| formula | symmetry | method | remark | formation energy [eV/atom] |
|---|---|---|---|---|
| CaMgAsBr | P4/nmm | MACE-MPA-0 (machine-learned potential) | - | -1.18 |
| scandium indium selenide (ScInSe2) | Amm2 | DFT (PBEsol) | - | -1.01 |
| potassium indium bismuth chloride (K2InBiCl6) | R3 | DFT (PBEsol) | - | -1.41 |
| zinc gallium tin nitride (ZnGa2SnN4) | I-42m | DFT (PBEsol) | - | -0.30 |
| Hf-Ti-In-Al compound HfTiInAl | P4mm | DFT (PBEsol) | - | -0.31 |
| sodium yttrium indium chloride (NaYIn2Cl6) | R3 | rev-vdW-DF2 | - | -1.79 |
| RbBaSrO6Cl | R3m | rMS-RPBEl | doubtful: it includes the strain energy of another functional's geometry | -0.88 |
| Zr2AsP | R3m | r2SCAN meta-GGA | - | -1.46 |
| Ti-W compound Ti3W5 | Im-3m | HSE06 hybrid DFT | doubtful: it includes the strain energy of another functional's geometry | 0.10 |
| magnesium beryllium mercury telluride (Mg2BeHg3Te6) | P3m1 | r2SCAN+SOC | - | -0.48 |
| WIn2BiO8 | Cmmm | DFT (PBEsol) | - | -1.65 |
| BaSr2CaO4 | P4/mmm | r2SCAN meta-GGA | - | -2.88 |